{"compound": "InSiP3", "space_group": "Pnma", "method": "r2SCAN", "mean Bader charge on indium atoms [e]": 1.08, "mean Bader charge on silicon atoms [e]": 2.06, "mean Bader charge on phosphorus atoms [e]": -1.04}